Computed values

With HSE06, we obtain for a Pd-for-Li substitution (PdLi) in ferroelectric LiTaO3 in R3c a distance from the Pd atom to its nearest neighbour, O (charge +3) of 1.97 Å, a displacement of the Pd atom from the lattice site (charge +3) of 0.31 Å, a distance from the Pd atom to its nearest neighbour, O (charge +2) of 2.01 Å, a displacement of the Pd atom from the lattice site (charge +2) of 0.25 Å, a distance from the Pd atom to its nearest neighbour, O (charge +1) of 2.17 Å and a displacement of the Pd atom from the lattice site (charge +1) of 0.14 Å.